| compound | system | method | remark | bond dissociation energy at 0 K [eV] |
|---|---|---|---|---|
| Ge(O)H + H channel of gas-phase Ge(O)H2 dissociation | - | B2GP-PLYP-D3(BJ)//ωB97X-D3(BJ) | not checked against measurements | 2.99 |
| reaction GaH(PH3)(g) → GaH(g) + PH3(g) | - | ωB97M-V//ωB97X-D3(BJ) | not checked against measurements | 0.18 |
| CHF2CFOCH2CF3 + F channel of gas-phase CF3CH2OCF2CHF2 dissociation | parent molecule: 1,1,2,2-tetrafluoroethyl 2,2,2-trifluoroethyl ether | B2GP-PLYP-D3(BJ)//ωB97X-D3(BJ) | not checked against measurements | 5.13 |
| gas-phase dissociation HfCl3(NHMe) → HfCl2(NHMe) + Cl | - | ωB97M-V//ωB97X-D3(BJ) | not checked against measurements | 5.32 |